Rh₂NiCo (P4/mmm) | r2SCAN | ħω_p (intraband, unscreened) 6.98 eV | negative of the ratio of the real to the imaginary part of the permittivity at 633 nm 0.47 | percentage of solar radiation absorbed by an opaque slab 27 % | light transmittance τ_v of a 10 nm layer 14 % | width of the energy range where the principal components of Re ε differ in sign 0.00 eV | average interband dielectric loss factor ε″ over the 800–2500 nm band 46
In₂Au₇Sr₂ (C2/m) | r2SCAN | ħω_p (intraband, unscreened) 5.06 eV | lowest unscreened intraband plasma energy over electric-field directions 4.07 eV | lowest volume plasmon energy E_p 8.44 eV | negative of the ratio of the real to the imaginary part of the permittivity at 633 nm 0.98 | percentage of solar radiation absorbed by an opaque slab 29 % | light transmittance τ_v of a 10 nm layer 36 %
ZnNb₃N (Cmcm) | r2SCAN | ħω_p (intraband, unscreened) 3.31 eV | lowest unscreened intraband plasma energy over electric-field directions 2.91 eV | lowest volume plasmon energy E_p 9.54 eV | percentage of solar radiation absorbed by an opaque slab 42 % | light transmittance τ_v of a 10 nm layer 18 % | width of the energy range where the principal components of Re ε differ in sign 0.00 eV
ZnY₆S₅ (C2/m) | r2SCAN | ħω_p (intraband, unscreened) 3.34 eV | lowest unscreened intraband plasma energy over electric-field directions 3.26 eV | lowest volume plasmon energy E_p 15.48 eV | negative of the ratio of the real to the imaginary part of the permittivity at 633 nm 0.40 | percentage of solar radiation absorbed by an opaque slab 48 % | light transmittance τ_v of a 10 nm layer 47 %
Au₂NpSi₂ (I4/mmm) | r2SCAN | ħω_p (intraband, unscreened) 3.86 eV | lowest volume plasmon energy E_p 14.29 eV | percentage of solar radiation absorbed by an opaque slab 46 % | light transmittance τ_v of a 10 nm layer 24 % | average interband dielectric loss factor ε″ over the 800–2500 nm band 29
Zr2ZnIn5 (Pbam) | r2SCAN | ħω_p (intraband, unscreened) 5.24 eV | lowest unscreened intraband plasma energy over electric-field directions 5.11 eV | lowest volume plasmon energy E_p 13.03 eV | percentage of solar radiation absorbed by an opaque slab 40 % | light transmittance τ_v of a 10 nm layer 15 % | width of the energy range where the principal components of Re ε differ in sign 0.00 eV
MgTiRh (P4/nmm) | r2SCAN | ħω_p (intraband, unscreened) 3.27 eV | lowest unscreened intraband plasma energy over electric-field directions 2.21 eV | lowest volume plasmon energy E_p 10.75 eV | negative of the ratio of the real to the imaginary part of the permittivity at 633 nm 0.10 | percentage of solar radiation absorbed by an opaque slab 41 % | light transmittance τ_v of a 10 nm layer 17 %
In₃Ca (P6₃/mmc) | r2SCAN | ħω_p (intraband, unscreened) 5.70 eV | lowest unscreened intraband plasma energy over electric-field directions 5.58 eV | lowest volume plasmon energy E_p 11.33 eV | negative of the ratio of the real to the imaginary part of the permittivity at 633 nm 1.5 | percentage of solar radiation absorbed by an opaque slab 21 % | light transmittance τ_v of a 10 nm layer 23 %
HfTi4N6 (Cmcm) | r2SCAN | ħω_p (intraband, unscreened) 3.17 eV | lowest unscreened intraband plasma energy over electric-field directions 1.59 eV | lowest volume plasmon energy E_p 13.24 eV | percentage of solar radiation absorbed by an opaque slab 59 % | light transmittance τ_v of a 10 nm layer 63 % | width of the energy range where the principal components of Re ε differ in sign 0.05 eV
Sc13Ni6In (R-3m) | r2SCAN | ħω_p (intraband, unscreened) 1.52 eV | lowest unscreened intraband plasma energy over electric-field directions 1.16 eV | lowest volume plasmon energy E_p 13.09 eV | negative of the ratio of the real to the imaginary part of the permittivity at 633 nm 0.06 | percentage of solar radiation absorbed by an opaque slab 44 % | light transmittance τ_v of a 10 nm layer 25 %
AlIrV₆ (Amm2) | r2SCAN | ħω_p (intraband, unscreened) 2.62 eV | lowest unscreened intraband plasma energy over electric-field directions 2.13 eV | lowest volume plasmon energy E_p 20.61 eV | negative of the ratio of the real to the imaginary part of the permittivity at 633 nm 0.14 | percentage of solar radiation absorbed by an opaque slab 36 % | light transmittance τ_v of a 10 nm layer 17 %
Cu₂SrSi (Cmcm) | r2SCAN | ħω_p (intraband, unscreened) 5.08 eV | lowest unscreened intraband plasma energy over electric-field directions 4.47 eV | lowest volume plasmon energy E_p 12.71 eV | negative of the ratio of the real to the imaginary part of the permittivity at 633 nm 0.29 | percentage of solar radiation absorbed by an opaque slab 41 % | light transmittance τ_v of a 10 nm layer 41 %
Co₂La (P6/mmm) | r2SCAN | ħω_p (intraband, unscreened) 2.22 eV | lowest unscreened intraband plasma energy over electric-field directions 1.21 eV | lowest volume plasmon energy E_p 11.29 eV | percentage of solar radiation absorbed by an opaque slab 43 % | light transmittance τ_v of a 10 nm layer 15 % | width of the energy range where the principal components of Re ε differ in sign 0.00 eV
V3Ru3Rh2 (Pmmm) | r2SCAN | ħω_p (intraband, unscreened) 5.53 eV | lowest unscreened intraband plasma energy over electric-field directions 5.02 eV | lowest volume plasmon energy E_p 9.98 eV | percentage of solar radiation absorbed by an opaque slab 31 % | light transmittance τ_v of a 10 nm layer 8 % | width of the energy range where the principal components of Re ε differ in sign 0.00 eV
ordered NiGa₀.₂Al₀.₈ (P4/mmm) | r2SCAN | ħω_p (intraband, unscreened) 7.05 eV | lowest unscreened intraband plasma energy over electric-field directions 6.82 eV | percentage of solar radiation absorbed by an opaque slab 37 % | light transmittance τ_v of a 10 nm layer 41 % | average interband dielectric loss factor ε″ over the 800–2500 nm band 3.1
Ni₂TiHf₂ (P4/mbm) | r2SCAN | ħω_p (intraband, unscreened) 2.46 eV | lowest unscreened intraband plasma energy over electric-field directions 2.03 eV | lowest volume plasmon energy E_p 8.61 eV | negative of the ratio of the real to the imaginary part of the permittivity at 633 nm 0.21 | percentage of solar radiation absorbed by an opaque slab 39 % | light transmittance τ_v of a 10 nm layer 27 %